DFT results

formula; space group; system; theory; result
InI; -; sheet, +1% uniaxial strain in its plane, at right angles to a shortest lattice vector, other dimensions held; LDA; "elastic strain energy 0.236 meV per atom; 2D uniaxial stress σ (positive in tension) 0.173 N/m"
W2MoGe3Si3; Cm; +1.5% biaxial strain in the (001) plane; SevenNet-l3i5 (machine-learned potential); "elastic strain energy 6.888 meV per atom; average in-plane normal stress (+ tensile, − compressive) 4.907 GPa"
Bi2Sb2Se3Te3; Cm; -3% uniaxial strain along [010]; PBE+D3(BJ); "elastic strain energy 4.916 meV per atom; uniaxial stress (+ tensile, − compressive) -1.778 GPa"
InAlGa2S6; Cm; -0.75% uniaxial strain along [010]; PBEsol; "elastic strain energy 0.434 meV per atom; uniaxial stress (+ tensile, − compressive) -0.863 GPa"
ordered W₀.₅Mo₀.₅Se₂; P6̄m2; +3.6% biaxial strain in the (0001) plane, other dimensions held; PBE+D3(BJ); "elastic strain energy 33.87 meV per atom; average in-plane normal stress (+ tensile, − compressive) 7.208 GPa"
ordered Sr₀.₅Ca₀.₅HfO₃; I4̄2m; -2.4% biaxial strain in the (001) plane; PET-MAD-S 1.6 (machine-learned potential); "elastic strain energy 15.78 meV per atom; average in-plane normal stress (+ tensile, − compressive) -8.227 GPa"
TaVN2; Amm2; +1.6% biaxial strain in the (001) plane, other dimensions held; r²SCAN; "elastic strain energy 13.03 meV per atom; average in-plane normal stress (+ tensile, − compressive) 13.27 GPa"
iron digermanide; Fmmm; +4.5% shear strain between [100] and [001]; SevenNet-0 (machine-learned potential); "elastic strain energy -0.093 meV per atom; τ -0.035 GPa"